DFT results

crystal, symmetry, method, r2SCAN spin Hall conductivity with spin polarization parallel to the spin current [ħ/e S/cm], intrinsic spin Hall conductivity calculated with r²SCAN [ħ/e S/cm]
Pa2CBi, R-3m, "r²SCAN, intrinsic part, bands filled at 300 K", 103, -773
Hf3TaAl2C2, P3m1, "r²SCAN, intrinsic part, bands filled at 300 K", 93, -262
HfSiTe, P4/nmm, "r²SCAN, intrinsic part, bands filled at 300 K", 10, -234
Hf2ReAl, Fm-3m, "r²SCAN, intrinsic part, bands filled at 300 K", 0, -310